Q: What does r2SCAN+rVV10 shifted to the HSE06 gap give for HfPu₂Rb₂S₆ in C2/m?
A: The refractive index at long wavelengths is 2.20, the electronic permittivity is 4.86, the refractive index at 589 nm is 2.34, the birefringence at long wavelengths is 0.278, the birefringence at 589 nm is 0.405 and the onset of direct absorption at 1 per μm is 2.56 eV.

Task: estimate the r2SCAN shifted to the HSE06 gap result for RhScF₆ in R3̄.
Answer: refractive index at long wavelengths 1.62, electronic permittivity 2.63, refractive index at 589 nm 1.64, birefringence at long wavelengths 0.020, birefringence at 589 nm 0.023 and Abbe number 46

Task: estimate the r2SCAN+U shifted to the HSE06 gap result for Ca₂MnCr₂O₈·2H₂O in P1̄.
Answer: refractive index at long wavelengths 1.96, electronic permittivity 3.83, refractive index at 589 nm 2.06, birefringence at long wavelengths 0.090, birefringence at 589 nm 0.196 and onset of direct absorption at 1 per μm 2.36 eV

Q: What does r2SCAN+rVV10 shifted to the HSE06 gap give for C₁₃H₁₀BrN₃O in P1̄?
A: The refractive index at long wavelengths is 1.84, the electronic permittivity is 3.37, the refractive index at 589 nm is 1.89, the birefringence at long wavelengths is 0.412, the birefringence at 589 nm is 0.475 and the Abbe number is 20.

Task: estimate the r2SCAN shifted to the HSE06 gap result for Li2TaNbO6 in R3.
Answer: refractive index at long wavelengths 2.13, electronic permittivity 4.53, refractive index at 589 nm 2.19, birefringence at long wavelengths 0.055, birefringence at 589 nm 0.060 and Abbe number 28

Q: What does r2SCAN shifted to the HSE06 gap give for RbLi4NbO5 in P-1?
A: The refractive index at long wavelengths is 1.84, the electronic permittivity is 3.40, the refractive index at 589 nm is 1.88, the birefringence at long wavelengths is 0.040, the birefringence at 589 nm is 0.046 and the Abbe number is 37.

Q: What does r2SCAN+rVV10 shifted to the HSE06 gap give for InLaBa₃S₆ in R3̄c?
A: The refractive index at long wavelengths is 2.33, the electronic permittivity is 5.45, the refractive index at 589 nm is 2.46, the birefringence at long wavelengths is 0.067, the birefringence at 589 nm is 0.081 and the Abbe number is 14.

Q: What does r2SCAN+rVV10 shifted to the HSE06 gap give for C₁₂H₁₂N₂Te₂ in P1̄?
A: The refractive index at long wavelengths is 2.02, the electronic permittivity is 4.08, the refractive index at 589 nm is 2.21, the birefringence at long wavelengths is 0.525, the birefringence at 589 nm is 0.633 and the onset of direct absorption at 1 per μm is 2.16 eV.

Task: estimate the r2SCAN shifted to the HSE06 gap result for InAl₃B₄O₁₂ in R32.
Answer: refractive index at long wavelengths 1.74, electronic permittivity 3.02, refractive index at 589 nm 1.76, birefringence at long wavelengths 0.074, birefringence at 589 nm 0.078 and Abbe number 63

Task: estimate the r2SCAN+rVV10 shifted to the HSE06 gap result for K4LaTb3Se8 in R-3m.
Answer: refractive index at long wavelengths 2.28, electronic permittivity 5.20, refractive index at 589 nm 2.43, birefringence at long wavelengths 0.130, birefringence at 589 nm 0.179 and onset of direct absorption at 1 per μm 3.30 eV

Task: estimate the r2SCAN shifted to the HSE06 gap result for Mg3V2O8 in Cmce.
Answer: refractive index at long wavelengths 1.98, electronic permittivity 3.93, refractive index at 589 nm 2.03, birefringence at long wavelengths 0.046, birefringence at 589 nm 0.049 and Abbe number 27

Task: estimate the r2SCAN shifted to the HSE06 gap result for ThP4O12 in P-1.
Answer: refractive index at long wavelengths 1.62, electronic permittivity 2.61, refractive index at 589 nm 1.63, birefringence at long wavelengths 0.026, birefringence at 589 nm 0.027 and Abbe number 77

Q: What does r2SCAN+rVV10 shifted to the HSE06 gap give for ZrBa₂Se₄ in I4/mmm?
A: The refractive index at long wavelengths is 2.75, the electronic permittivity is 7.54, the refractive index at 589 nm is 3.36, the birefringence at long wavelengths is 0.088, the birefringence at 589 nm is 0.077 and the onset of direct absorption at 1 per μm is 1.22 eV.

Task: estimate the r2SCAN+rVV10 shifted to the HSE06 gap result for Y₂Rb₂Te₃Se in P3m1.
Answer: refractive index at long wavelengths 2.42, electronic permittivity 5.84, refractive index at 589 nm 2.67, birefringence at long wavelengths 0.121, birefringence at 589 nm 0.217 and onset of direct absorption at 1 per μm 2.89 eV

In the lab, Gd4GeO8 (phase not stated) shows a refractive index of 1.975.
Task: estimate the r2SCAN shifted to the HSE06 gap result for Gd₄GeO₈ in Pnma.
Answer: refractive index at long wavelengths 1.95, electronic permittivity 3.82, refractive index at 589 nm 1.99, birefringence at long wavelengths 0.043, birefringence at 589 nm 0.047 and Abbe number 44

Task: estimate the r2SCAN+U shifted to the HSE06 gap result for VCsF₄ in P2/c.
Answer: refractive index at long wavelengths 1.54, electronic permittivity 2.38, refractive index at 589 nm 1.56, birefringence at long wavelengths 0.047, birefringence at 589 nm 0.049 and Abbe number 64

Task: estimate the r2SCAN+rVV10 shifted to the HSE06 gap result for C22H15NOS in P-1.
Answer: refractive index at long wavelengths 2.01, electronic permittivity 4.05, refractive index at 589 nm 2.22, birefringence at long wavelengths 0.669, birefringence at 589 nm 1.031 and onset of direct absorption at 1 per μm 2.71 eV

Q: What does r2SCAN shifted to the HSE06 gap give for Gd₂CsF₇ in Cmmm?
A: The refractive index at long wavelengths is 1.47, the electronic permittivity is 2.17, the refractive index at 589 nm is 1.48, the birefringence at long wavelengths is 0.009, the birefringence at 589 nm is 0.009 and the Abbe number is 99.

Task: estimate the r2SCAN shifted to the HSE06 gap result for RbNaSeO3 in P-3m1.
Answer: refractive index at long wavelengths 1.69, electronic permittivity 2.86, refractive index at 589 nm 1.72, birefringence at long wavelengths 0.116, birefringence at 589 nm 0.126 and Abbe number 42

Q: What does r2SCAN shifted to the HSE06 gap give for Al₂ZnSiO₆ in C2/c?
A: The refractive index at long wavelengths is 1.52, the electronic permittivity is 2.31, the refractive index at 589 nm is 1.53, the birefringence at long wavelengths is 0.048, the birefringence at 589 nm is 0.049 and the Abbe number is 65.

Task: estimate the r2SCAN+U shifted to the HSE06 gap result for CaMnO2 in P21/m.
Answer: refractive index at long wavelengths 1.94, electronic permittivity 3.78, refractive index at 589 nm 1.98, birefringence at long wavelengths 0.011, birefringence at 589 nm 0.013 and Abbe number 33

Task: estimate the r2SCAN shifted to the HSE06 gap result for LiAgF6 in R-3.
Answer: refractive index at long wavelengths 1.99, electronic permittivity 3.98, refractive index at 589 nm 2.12, birefringence at long wavelengths 0.028, birefringence at 589 nm 0.037 and Abbe number 10

Q: What does r2SCAN+U shifted to the HSE06 gap give for Fe₂LuO₄ in Pm?
A: The refractive index at long wavelengths is 2.40, the electronic permittivity is 5.76, the refractive index at 589 nm is 1.95, the birefringence at long wavelengths is 0.541, the birefringence at 589 nm is 0.929 and the onset of direct absorption at 1 per μm is 1.58 eV.

Q: What does r2SCAN+rVV10 shifted to the HSE06 gap give for HfCs₂Cl₄F₂ in C2/m?
A: The refractive index at long wavelengths is 1.65, the electronic permittivity is 2.73, the refractive index at 589 nm is 1.67, the birefringence at long wavelengths is 0.063, the birefringence at 589 nm is 0.071 and the Abbe number is 45.

Q: What does r2SCAN+rVV10 shifted to the HSE06 gap give for C₁₂H₃₈B₄N₂O₆ in P1̄?
A: The refractive index at long wavelengths is 1.56, the electronic permittivity is 2.43, the refractive index at 589 nm is 1.57, the birefringence at long wavelengths is 0.036, the birefringence at 589 nm is 0.037 and the Abbe number is 68.

Task: estimate the r2SCAN+U+rVV10 shifted to the HSE06 gap result for MnBaNaCl₆ in C2.
Answer: refractive index at long wavelengths 1.80, electronic permittivity 3.23, refractive index at 589 nm 1.73, birefringence at long wavelengths 0.161, birefringence at 589 nm 0.307 and onset of direct absorption at 1 per μm 1.97 eV

Task: estimate the r2SCAN+rVV10 shifted to the HSE06 gap result for C₇H₄BrNO₃ in P2₁/c.
Answer: refractive index at long wavelengths 1.87, electronic permittivity 3.48, refractive index at 589 nm 1.94, birefringence at long wavelengths 0.246, birefringence at 589 nm 0.280 and Abbe number 16

Q: What does r2SCAN shifted to the HSE06 gap give for Cu3(P2O7)2 in P-1?
A: The refractive index at long wavelengths is 2.21, the electronic permittivity is 4.89, the birefringence at long wavelengths is 0.304, the birefringence at 589 nm is 2.208, the onset of direct absorption at 1 per μm is 1.87 eV and the computed onset above band gap is 0.04 eV.

Q: What does r2SCAN+rVV10 shifted to the HSE06 gap give for C₂₆H₂₀N₂ in C2?
A: The refractive index at long wavelengths is 1.95, the electronic permittivity is 3.80, the refractive index at 589 nm is 2.11, the birefringence at long wavelengths is 0.514, the birefringence at 589 nm is 0.716 and the onset of direct absorption at 1 per μm is 2.53 eV.

Q: What does r2SCAN+U shifted to the HSE06 gap give for FeLa₄O₈ in Cmmm?
A: The refractive index at long wavelengths is 2.21, the electronic permittivity is 4.88, the refractive index at 589 nm is 2.29, the birefringence at long wavelengths is 0.031, the birefringence at 589 nm is 0.048 and the Abbe number is 18.

Task: estimate the r2SCAN+rVV10 shifted to the HSE06 gap result for Cs3RbAu2H6 in P-3m1.
Answer: refractive index at long wavelengths 1.91, electronic permittivity 3.63, refractive index at 589 nm 2.00, birefringence at long wavelengths 0.099, birefringence at 589 nm 0.127 and Abbe number 12

Q: What does r2SCAN shifted to the HSE06 gap give for MoMgSr₂N₄ in Pmmn?
A: The refractive index at long wavelengths is 2.34, the electronic permittivity is 5.47, the refractive index at 589 nm is 2.47, the birefringence at long wavelengths is 0.068, the birefringence at 589 nm is 0.089 and the onset of direct absorption at 1 per μm is 2.69 eV.